Simulation summary

crystal  symmetry  method  remark  effective mass of electrons [m_0]
triclinic C10H18Br2N4Te2Sn  P-1  GAM  doubtful  1.81